H at the Σ13 (510)[001] symmetric tilt grain boundary in bcc W, 1.3 solute atoms per nm² by r2SCAN (remark: this method missed its lab check) => segregation energy at the most favorable segregation site, referenced to the lowest-energy bulk W site (negative means segregation is favorable) -1.24 eV